Experiment gives SiC (α, P63mc) a density of 3.214 g/cm³. rev-vdW-DF2 predicts that B1 SiC has a mass density of 3.990 g/cm3, an average nearest-neighbour interatomic distance of 2.028 Å, an a-axis length of 4.057 Å and a shortest Si nearest-neighbor distance of 2.028 Å.

PBE gives tetragonal CdCu2O3 (space group #119) a mass density of 6.237 g/cm3, an average nearest-neighbour interatomic distance of 2.029 Å, an a-axis length of 3.657 Å, a cell length c of 11.45 Å and an average of the 4 shortest interatomic distances from the Cu site of 1.990 Å.

PBE predicts that orthorhombic Pt3Mg3Ga2 (space group #25) has a mass density of 10.10 g/cm3, an average nearest-neighbour interatomic distance of 2.694 Å, an a-axis length of 4.669 Å, a unit cell dimension b of 5.930 Å, a cell length c of 4.734 Å and an average of the 12 shortest interatomic distances from the Mg site of 2.861 Å.

In experiments on PdPb2 (I4/mcm), a = 6.84, c = 5.82 Å (CuAl2 type (C16)). r²SCAN gives tetragonal PdPb2 (space group #140) a mass density of 12.16 g/cm3, an average nearest-neighbour interatomic distance of 2.976 Å, an a-axis length of 6.938 Å, a cell length c of 5.907 Å and an average of the 10 shortest interatomic distances from the Pd site of 2.981 Å.

PBE predicts that tetragonal ordered Hf0.5Ti0.5Se2 (space group #119) has a mass density of 5.954 g/cm3, an average nearest-neighbour interatomic distance of 2.581 Å, an a-axis length of 5.223 Å, a cell length c of 11.09 Å and an average of the 3 shortest interatomic distances from the Se site of 2.610 Å.

PBEsol predicts that CuAu-ordered InGaSb2 (space group P-4m2) has a mass density of 5.634 g/cm3 and an average nearest-neighbour interatomic distance of 2.706 Å.

PBE gives ScFe5Sn2C2 (space group I4/mmm) (remark: not the ground state) a mass density of 7.497 g/cm3, an average nearest-neighbour interatomic distance of 2.156 Å, an a-axis length of 5.565 Å, a cell length c of 8.378 Å and an average of the 2 shortest interatomic distances from the Fe site of 1.969 Å.

PBE gives orthorhombic ordered K0.5Na0.5Fe2As2 (space group #65) (magnetic moments reversed on every other (001) plane) a mass density of 5.070 g/cm3 and an average nearest-neighbour interatomic distance of 2.528 Å.